Simulation summary

non-crystalline In–Ga–Zn oxide with [In]:[Ga]:[Zn] = 2:3:1, O atom (bonded to 1 In and 2 Ga; 2.65 Å from the defect) at interstitial H (charge -1; as a hydroxyl; nearest metals In at 2.6 Å, Ga at 2.6 Å, In at 2.7 Å, Ga at 2.8 Å and In at 2.8 Å) by r²SCAN (remark: such values missed their lab check; a learned potential made the glass; metals trap two of the electrons, and in HSE06 such forms are almost never as stable as charge +1; includes a lasting rearrangement of the glass) => C_Q (e²qQ/h) of ¹⁷O 5.47 MHz, electric-field-gradient (EFG) asymmetry η 0.34
α-cristobalite SiO2(101) with 4.9 single silanols per nm², C atom (in C4H10GaO3; bonded to 2 H, C and Ga) of the adsorbed product of the step O-GaEt2* + O3 → O-GaEt(OOOEt)* (earlier: GaEt3 binds at O-H and loses Et as C2H6), coverage 0.61 per nm² by r2SCAN on r2SCAN+rVV10 geometries (remark: the product may have lower forms) => Bader atomic charge q(C) in the electronic ground state -0.34 e, Bader charge of C with the core hole (hole charge included) -1.17 e, Bader electron gain ΔN of the adsorbate in response to core ionization (overestimates the transferred charge) 0.14
TiN (Fm-3m), Os migration by the interstitial mechanism by r²SCAN (remark: not checked against measurements) => barrier to long-range 3D migration 0.89 eV, solution energy at the highest saddle point, relative to bulk Os 11.94 eV
non-crystalline MgSiO3, one Kr atom, at one cell's bottleneck, in a ring of 3 Mg, 3 Si and 6 O atoms, centred 1.19 Å from the nearest atom of the undisturbed glass, closest contact Kr to Mg 2.59 Å by r2SCAN on r2SCAN+rVV10 geometries (remark: not checked against measurements; a learned potential made the glass; bonds of the glass change; a lower path may be missing) => permeation activation energy EP (maximum along the most favorable pathway through the glass, measured from the free gas) 4.51 eV, Ea for diffusion (highest transition state on the easiest route through the glass vs. the most stable site) 3.83 eV
PdSi (Pnma), free-standing [001] NW (diameter 0.86 nm), 24 atoms/cell, cell formula Pd12Si12, 300 K, I ∥ wire axis by PBEsol on rescaled r2SCAN geometries (remark: not checked against measurements; partly reconstructed from the ideal cut) => ballistic Landauer conductance 2.11 G₀, ballistic conductance per unit cross-sectional area 0.286 ×10¹⁵ S/m², bulk-normalized ballistic conductance per area 0.617, conductivity normalised by its bulk value at the same constant τ 0.294
Si-Si oxidation in the Si(OH)3-SiH(SiH3)2 silicon cluster model by H2O2(aq), 3 additional explicit water molecules, 1 M etchant, stepwise oxidation by ωB97M-V/C-PCM//B3LYP-D4 (remark: this method missed its lab check) => effective activation Gibbs energy at 25 °C (maximum rise above the lowest preceding minimum, reactants included) 101.1 kJ/mol, log10 of the reaction rate per bond in 1/s from the Eyring equation at 25 °C with 1 M etchant -4.9
non-crystalline In–Ga–Zn oxide with [In]:[Ga]:[Zn] = 5:1:6, Ga atom (bonded to 4 O; 3.65 Å from the defect) at interstitial H (charge -1; as H on metal; nearest metals Zn at 1.6 Å, Zn at 1.7 Å, In at 3.1 Å, In at 3.4 Å and Zn at 3.4 Å) by r²SCAN (remark: not checked against measurements; a learned potential made the glass; usually not the lowest form at this charge; includes a lasting rearrangement of the glass; without the cell's charged background, about 0.2 eV higher per unit of positive charge; with the core hole its sign may differ) => initial-state chemical shift of the Ga 1s binding energy from its mean in the defect-free film 0.16 eV, initial-state Ga 1s core-level binding energy shift relative to the same atom in the defect-free structure 0.25 eV
C (Fd-3m), Hg at a substitutional site, charge -2, atom: C with 3 C at 1.48 Å and 1 Hg at 1.94 Å, 1.9 Å from the defect by r2SCAN ΔSCF (remark: such values missed their lab check; one k-point can split like atoms by about 0.3 eV) => C 1s XPS chemical shift relative to the defect-free host -4.15 eV, C 1s BE shift due to initial-state effects, relative to the perfect lattice -3.93 eV, final-state term of the C 1s CLS (referenced to the defect-free bulk) -0.22 eV
wurtzite Al0.67Sc0.33N(0001) film sandwiched between Ru-terminated RuAl(001) electrodes under short-circuit conditions, 8 cation planes thick, ordered alloy with zigzag chains of the rarer cation, CsCl-type RuAl strained to fit the film, abrupt single-domain model, polarized from bottom to top, with one N moved from the film's outermost layer into the electrode at the top interface, one per 83 Å², neutral cell by LDA on r2SCAN+rVV10 geometries (remark: not checked against measurements; the electrode is strained by up to 5.5%) => energy cost of moving the N atom from the film into the electrode 2.52 eV
Si–O bond-breaking reaction between H2O and the organosilicate low-k model compound Si(CH3)F2-OSiH3 in the aqueous phase, alternative associative route rather than the lowest found, in neat water with 3 additional explicit waters by ωB97M-V/SMD//B3LYP-D4 (remark: this method missed its lab check) => effective activation Gibbs energy at 25 °C (maximum rise above the lowest preceding minimum, reactants included) 77.5 kJ/mol
O vacancy with added N near the amorphous ZrO2/amorphous Al2O3 interface, d_int = 0.1 Å (in a-Al2O3, from interface #1) by r²SCAN (remark: one site in one model; a metastable level in HSE06; the defect moves or rebonds away from this site; includes a wider rearrangement of the stack; an unsure charge correction; its depth differs with its charge; the same calculation in HSE06 missed its lab check) => (+5/+4) charge transition level above the a-ZrO2 VBM 0.90 eV, (+4/+3) charge transition level above the a-ZrO2 VBM 0.95 eV
AlCTi2 (P63/mmc), MAX phase, (10-10)[-12-10] shear, other stresses relaxed by RPBE => shear force per unit deformed area at 1.4% shear strain 1.62 GPa, shear force per unit deformed area at 3.5% shear strain 4.04 GPa, shear force per unit deformed area at 7% shear strain 7.95 GPa, shear force per unit deformed area at 10.5% shear strain 11.6 GPa, shear force per unit deformed area at 14% shear strain 14.7 GPa, shear force per unit deformed area at 17.5% shear strain 17.0 GPa
the reaction SiHF2* → SiF2* + H* on Si-terminated Mo5Si3(110) by r2SCAN+rVV10//rev-vdW-DF2 (remark: not checked against measurements) => ΔEr (each adsorbed species calculated separately) -0.02 eV
Cl adlayer on θ-CuAl2(101) (Al/Cu termination), in-plane cell area 1.41 nm² by RPBE//rev-vdW-DF2 (remark: not checked against measurements) => E_form per adsorbate (mean, 0.7 nm⁻², Cl2(g) reference) -2.13 eV, E_form per adsorbate (mean, 2.8 nm⁻², Cl2(g) reference) -2.10 eV, E_form per adsorbate (mean, 4.3 nm⁻², Cl2(g) reference) -2.08 eV, E_form per adsorbate (mean, 5.7 nm⁻², Cl2(g) reference) -1.98 eV
F monomer on Nb(100) by RPBE (remark: the same calculation in r2SCAN+rVV10 missed its lab check on barriers) => adatom migration barrier for hopping in the most favorable direction 0.136 eV
WF6 adsorbate on a hydroxylated monoclinic ZrO2(001) surface with a bridging OH coverage of 7.5 per nm², 0.93 intact molecules per nm² by r2SCAN+rVV10 (remark: at best metastable, as a reacted form is lower in r2SCAN+rVV10) => distortion energy of the surface on adsorption 1.17 eV, adsorbate preparation energy 2.77 eV, adsorbate-surface interaction energy relative to the deformed fragments -5.52 eV, nonlocal correlation contribution to the adsorption energy (dispersion) -0.46 eV